We ran MACE-MPA-0 (machine-learned potential) on a neutral S monovacancy (VS) (site 1 of 3) in tetragonal Ba₃Nb₂S₇ (I4/mmm) (vs. pure elements, 24 atoms/cell) and found that its defect formation enthalpy ΔHf is 1.82 eV.
We ran HSE06+D3(BJ) on trigonal In₈Te₃Se₄S (P3m1) and found that its calculated largest gap near EF is 0.830 eV and its calculated energy gap between occupied and unoccupied states is 0.830 eV.
When an Ag-on-Cu substitution (AgCu) in trigonal Ca₃Mg₂Cu₂As₄ (P-3m1) (1 of 6 replaced) is calculated with HSE06, the calculated largest gap near EF is 0.905 eV and the calculated energy gap between occupied and unoccupied states is 0.905 eV.
We ran HSE06 on a neutral Ti monovacancy (VTi) in tetragonal ZrTi₂TaGe₂ (P4mm) (supercell of 24 atoms) and found that its density of electronic states g(E) within roughly 0.4 eV on either side of the Fermi level is 0.538 states/eV per atom.
We ran HSE06@PBE on the (100) orthorhombic zirconium diselenide surface (Pca2₁) (d_slab = 10.0 Å) and found that its calculated band gap is 1.74 eV. As measured, bulk ZrSe2 (P-3m1) has a band gap of 1.2 eV.
We ran r2SCAN+rVV10 on tetragonal BaMnFeAs₂ (I-4m2) (remark: doubtful: it includes the strain energy of another functional's geometry) and found that its E_form is -0.69 eV per atom.
When a (100) surface slab of Hf₅In₂ (thickness ≈ 13 Å, indexed as {211} in the underlying cubic cell, Zr substituted for the outermost Hf) is calculated with HSEsol+SOC, the calculated band gap is 0.00 eV.
When a neutral Pt vacancy (site 5 of 5) in Y3Pt12Ga (P4/mmm) (32-atom cell, from the pure elements) is calculated with PET-OMat-S (machine-learned potential), the defect formation enthalpy ΔHf is 1.09 eV.
We ran r2SCAN on a Ta-on-Sr substitution (TaSr) in orthorhombic SrHgPb (Cmc2₁) (1 of 8 replaced) and found that its length of lattice vector a is 5.014 Å, its cell length b is 8.844 Å, its lattice parameter c is 8.198 Å, its average distance from the impurity site to the 14 nearest atoms is 3.603 Å and its change in average atomic volume is -0.773 %.
When a sheet of CdCl2 (R-3m) (3 layers) is calculated with LDA, the electron affinity (EA) is 4.72 eV.
We ran HSE06 on a neutral Te-on-Sc antisite (site 1 of 2) in Sc4C2SbTe (P-6m2) (32-atom cell) and found that its density of electronic states g(E) within roughly 0.4 eV on either side of the Fermi level is 0.287 states/eV per atom.
When a neutral Al vacancy (5-fold site) in LaAg2Al2 (P4/nmm) (40-atom cell, from the pure elements) is calculated with r2SCAN, the defect formation enthalpy ΔHf is 1.49 eV.
When orthorhombic Ca₂Ag₄Zn₃Al (C222) is calculated with r2SCAN, the length of lattice vector a is 5.911 Å, the cell length b is 5.937 Å and the lattice parameter c is 11.53 Å.
When a Pb-on-Cu substitution (PbCu) in L11 PtCu (1 of 16 replaced) is calculated with HSE06, the density of electronic states g(E) within roughly 0.4 eV on either side of the Fermi level is 0.351 states/eV per atom.
When tetragonal La₄Y₄Bi₃Sb (I4mm) is calculated with PBEsol, the volume is 31.1 A^3/atom.
We ran MACE-MPA-0 (machine-learned potential) on a Nb-on-Cr substitution (NbCr) in hexagonal chromium dinitride (P6₃/mmc) (1 of 18 replaced) and found that its ΔE_sub is -0.39 eV.
When a neutral C antisite on the N site (CN) in triclinic MnHgC₄N₄S₄ (P1) (vs. pure elements, 28 atoms/cell) is calculated with r2SCAN+rVV10 (remark: doubtful: it includes the strain energy of another functional's geometry), the defect formation enthalpy ΔHf is 3.37 eV.
We ran PBEsol on monoclinic W₂P₃ (C2/m) and found that its E_form is -0.46 eV per atom.
We ran PBEsol on the (11-20) rhombohedral NiCu₃Al surface (R3m) (d_slab = 9.1 Å) (remark: doubtful) and found that its spin polarisation in the vicinity of the Fermi level is -17.59 %.
We ran r2SCAN+rVV10 on Ru4RhNi (P3m1) (remark: doubtful: it includes the strain energy of another functional's geometry) and found that its E_form is 0.07 eV per atom.
We ran HSE06 on a Ge-on-In substitution (GeIn) (next to 2 Ir) in orthorhombic BaIrIn₄ (Pmma) (1 of 16 replaced) and found that its density of electronic states g(E) within roughly 0.4 eV on either side of the Fermi level is 0.240 states/eV per atom.
We ran PBEsol on a (101) surface slab of La₃Ta₂N₆ (around 12 angstroms thick, outermost tantalum swapped out for vanadium) and found that its work function is 2.97 eV.
When rhombohedral MnFe (R-3m) is calculated with MS1 (remark: doubtful: the cells may be in different spin or electronic states, so their differences needn't come from the stated change), the density of electronic states g(E) within roughly 0.2 eV on either side of the Fermi level is 0.729 states/eV per atom, the spin polarisation in the vicinity of the Fermi level is -5.71 % and the highest spin moment of any atom is 1.054 μ_B.
When a Fe-on-Zn substitution (FeZn) in ilmenite-type zinc metagermanate (R-3) (1 of 8 replaced) is calculated with r2SCAN+rVV10 (remark: doubtful: the run may have ended in a false, metastable or unconverged electronic or spin state), the total spin magnetic moment of the cell is 4.074 μ_B.
When YScVAsO8 (I-4m2) is calculated with mBEEF, the E_form is -2.91 eV per atom.
We ran PBEsol on a (0001) surface slab of Mn₃Co (around 8 angstroms thick, outermost cobalt swapped out for nickel) and found that its mean distance to the closest neighbouring atom is 2.302 Å, its geometric thickness (center to center of the outermost atoms) is 5.925 Å and its first-neighbor distance from a substitutional site to the film's host atoms is 2.437 Å.
When a neutral As-on-B antisite (site 1 of 5) in Ga3B5N4As4 (Cm) (32-atom cell, from the pure elements) is calculated with AM05 (remark: doubtful: it includes the strain energy of another functional's geometry), the defect formation enthalpy ΔHf is 3.70 eV.
We ran PBEsol on tetragonal Ni₉Al₂Si (P4/mmm) and found that its volume is 10.7 A^3/atom.
When a Pt-on-Pd substitution (PtPd) (site 2 of 4) in tetragonal Pd₉Ni₂Te (P4/mmm) (1 of 18 replaced) is calculated with HSE06, the total spin magnetic moment of the cell is 10.63 μ_B and the highest spin moment of any atom is 1.567 μ_B.
When tetragonal Mg₂Zn₂S₃Se (P4/mmm) is calculated with HSE06 (remark: doubtful), the calculated band gap is 0.42 eV.
We ran HSE06 on orthorhombic Sc₂Pd₂Ga (Immm) and found that its density of electronic states g(E) within roughly 0.2 eV on either side of the Fermi level is 0.456 states/eV per atom.
When a sheet of VSnPtS6 (Cm) (2 layers) is calculated with HSE06+D3(BJ) (remark: doubtful), the valence band maximum below the vacuum level is 6.50 eV.